- monoclinic RbIBr4 in #15: r²SCAN+rVV10 me* (⊥ bc) 1.5 m₀, effective electron mass in the b direction 2.8 m₀, me*[001] 5.8 m₀
- tetragonal CsMn4Cl9 in #88: r²SCAN+U+rVV10 me* in the ab plane 10 m₀, me*[001] 19 m₀
- rhombohedral KNaF2 in #166: r²SCAN me* in the ab plane 0.55 m₀, me*[001] 0.59 m₀
- monoclinic Ba2CaB2S6 in #12: r²SCAN effective electron mass in the b direction 0.73 m₀, electron mass 10° off the ab-plane normal 0.75 m₀, electron effective mass me* at 10° from a 3.7 m₀
- monoclinic MoO3 in #7: r²SCAN+rVV10 me*[001] 0.57 m₀, effective electron mass in the b direction 1.0 m₀
- rhombohedral Ba2CuReO6 in #166: r²SCAN me* in the ab plane 1.5 m₀, me*[001] 3.4 m₀
- Rb2KTl3F6 in C2/m: r²SCAN effective electron mass in the b direction 0.44 m₀, electron mass 28° off the ab-plane normal 0.88 m₀, electron effective mass me* at 7° to [10−1] 0.97 m₀
- monoclinic PaCl5 in #15: r²SCAN+rVV10 me*[001] 11 m₀